DFT results

According to GGA-PBE, HfSiC2 (P6_3mc) (P3m1 ordering, 50% unlike pairs) (remark: doubtful: it includes the strain energy of another functional's geometry) has an energy difference ΔE with respect to the P3m1 arrangement having 25% dissimilar-atom pairs of 61.23 meV atom⁻¹. According to PET-MAD-S 1.6 (machine-learned potential), Cd2SSe (P3m1) (P3m1 order with 38% unlike pairs) has an energy difference ΔE with respect to the P3m1 arrangement having 25% dissimilar-atom pairs of 0.170 meV atom⁻¹. At the PET-OMat-S (machine-learned potential) level, ordered InP0.5As0.5 (P3m1) (P3m1 ordering, 50% unlike pairs) shows an energy difference ΔE with respect to the P3m1 arrangement having 25% dissimilar-atom pairs of 0.246 meV atom⁻¹. According to HSE03, ordered Mg0.375Zn0.625O (P3m1) (P3m1 ordering, 38% unlike pairs) (remark: doubtful: it includes the strain energy of another functional's geometry) has an energy difference ΔE with respect to the P3m1 arrangement having 25% dissimilar-atom pairs of -1.873 meV atom⁻¹. According to GGA-PBE, ordered In0.5Sc0.5N (P3m1) (P3m1 ordering, 50% unlike pairs) (remark: doubtful: it includes the strain energy of another functional's geometry) has an energy difference ΔE with respect to the P3m1 arrangement having 25% dissimilar-atom pairs of 11.50 meV atom⁻¹. At the PET-OMAD-S (machine-learned potential) level, TiSiC2 (P3m1) (P3m1 ordering, 38% unlike pairs) shows an energy difference ΔE with respect to the P3m1 arrangement having 25% dissimilar-atom pairs of 21.23 meV atom⁻¹. According to PBEsol+D3(BJ), ordered AlTe0.25Se0.25S0.5 (P3m1) (P3m1 ordering, 12% unlike pairs) (remark: doubtful: it includes the strain energy of another functional's geometry) has an energy difference ΔE with respect to the P3m1 arrangement having 25% dissimilar-atom pairs of -0.231 meV atom⁻¹. At the PET-OMAD-S+D3(BJ) (machine-learned potential) level, ordered GaTe0.25Se0.5S0.25 (P3m1) (P3m1 ordering, 0% unlike pairs) shows an energy difference ΔE with respect to the P3m1 arrangement having 25% dissimilar-atom pairs of -0.009 meV atom⁻¹. According to rev-vdW-DF2, PtSSe (P6_3mc) (remark: doubtful: it includes the strain energy of another functional's geometry) has an energy difference ΔE with respect to the P3m1 arrangement having 25% dissimilar-atom pairs of 0.564 meV atom⁻¹. According to LDA, HfSSe (P-3m1) (P-3m1 order with 38% unlike pairs) (remark: doubtful: it includes the strain energy of another functional's geometry) has an energy difference ΔE with respect to the P3m1 arrangement having 25% dissimilar-atom pairs of -0.051 meV atom⁻¹. At the LDA level, ordered TiS1.25Se0.75 (P3m1) (P3m1 ordering, 30% unlike pairs) (remark: doubtful: it includes the strain energy of another functional's geometry) shows an energy difference ΔE with respect to the P3m1 arrangement having 25% dissimilar-atom pairs of -8.772 meV atom⁻¹. According to PBEsol+D3(BJ), Ga3Al5As8 (P3m1) (P3m1 order with 12% unlike pairs) (remark: doubtful: it includes the strain energy of another functional's geometry) has an energy difference ΔE with respect to the P3m1 arrangement having 25% dissimilar-atom pairs of -0.636 meV atom⁻¹. At the GGA-PBE level, ordered Sn0.5Si0.5C (P6_3mc) (P3m1 ordering, 50% unlike pairs) (remark: doubtful: it includes the strain energy of another functional's geometry) shows an energy difference ΔE with respect to the P3m1 arrangement having 25% dissimilar-atom pairs of -10.22 meV atom⁻¹. According to revPBE+D3, Ga4Te2SeS (P3m1) (P3m1 order with 12% unlike pairs) (remark: doubtful: it includes the strain energy of another functional's geometry) has an energy difference ΔE with respect to the P3m1 arrangement having 25% dissimilar-atom pairs of 1.186 meV atom⁻¹. According to PET-OMAD-S (machine-learned potential), ordered Mg0.5Zn0.5O (P3m1) (P3m1 ordering, 12% unlike pairs) has an energy difference ΔE with respect to the P3m1 arrangement having 25% dissimilar-atom pairs of 1.418 meV atom⁻¹. According to GFN1-xTB (tight binding), ordered In0.5Ga0.5N (P3m1) (P3m1 ordering, 50% unlike pairs) has an energy difference ΔE with respect to the P3m1 arrangement having 25% dissimilar-atom pairs of -5.242 meV atom⁻¹. According to HSE, Ga2SbAs (P3m1) (P3m1 order with 12% unlike pairs) (remark: doubtful: it includes the strain energy of another functional's geometry) has an energy difference ΔE with respect to the P3m1 arrangement having 25% dissimilar-atom pairs of -1.263 meV atom⁻¹. According to GGA-PBE, ordered Cd0.5Zn0.5S (P3m1) (P3m1 ordering, 12% unlike pairs) (remark: doubtful: it includes the strain energy of another functional's geometry) has an energy difference ΔE with respect to the P3m1 arrangement having 25% dissimilar-atom pairs of -0.213 meV atom⁻¹. According to GGA-PBEsol, Ga2NP (P3m1) (P3m1 ordering, 12% unlike pairs) (remark: doubtful: it includes the strain energy of another functional's geometry) has an energy difference ΔE with respect to the P3m1 arrangement having 25% dissimilar-atom pairs of -10.72 meV atom⁻¹. According to LDA, ordered Ge0.5Si0.5C (P3m1) (P3m1 ordering, 12% unlike pairs) (remark: doubtful: it includes the strain energy of another functional's geometry) has an energy difference ΔE with respect to the P3m1 arrangement having 25% dissimilar-atom pairs of 0.479 meV atom⁻¹. At the GGA-PBE level, ordered InP0.5Sb0.5 (P3m1) (P3m1 ordering, 38% unlike pairs) shows an energy difference ΔE with respect to the P3m1 arrangement having 25% dissimilar-atom pairs of 1.990 meV atom⁻¹. At the rev-vdW-DF2 level, ordered HfSe1.5Te0.5 (P-3m1) (P3m1 ordering, 12% unlike pairs) (remark: doubtful: it includes the strain energy of another functional's geometry) shows an energy difference ΔE with respect to the P3m1 arrangement having 25% dissimilar-atom pairs of 1.376 meV atom⁻¹. According to PET-OMat-S (machine-learned potential), TaSiC2 (P3m1) (P3m1 order with 12% unlike pairs) has an energy difference ΔE with respect to the P3m1 arrangement having 25% dissimilar-atom pairs of -51.94 meV atom⁻¹. At the PET-MAD-S 1.6+D3(BJ) (machine-learned potential) level, ordered InTe0.5Se0.25S0.25 (P3m1) (P3m1 ordering, 0% unlike pairs) shows an energy difference ΔE with respect to the P3m1 arrangement having 25% dissimilar-atom pairs of 4.432 meV atom⁻¹.